DFT results

Within r2SCAN meta-GGA, a neutral missing Ni atom (v_Ni) in dinickel germanide (P63/mmc) (site 2c at 1/3 2/3 0.25, Ni-rich) (remark: Another defect let the crystal relax to a form that is 8 meV per atom lower, so the crystal may be unstable, though in a metal so small a gain may come from the sampling of k-points) is found to have an energy of formation of -0.07 eV.
The (0001) surface of Ba5V3O12F (P63/m) (ending in half a plane of Ba over 3 O) was studied in r2SCAN meta-GGA, where its Δz of surface Ba (positive away from the slab center) equals -0.23 angstrom.
A (1 0 0)-oriented surface of CaZnSbF (P4/nmm) (CaZnSbF-terminated, with CaZnSbF beneath) was studied in r2SCAN meta-GGA, where its energy of occupied surface states above the valence band maximum equals 0.39 eV and its direction-averaged surface stress (tensile positive) equals -0.6 N/m.
A neutral missing Ge atom (v_Ge) in SrMgGe (Pnma) (Ge-rich) was studied in r2SCAN meta-GGA, where its energy of formation equals 3.11 eV.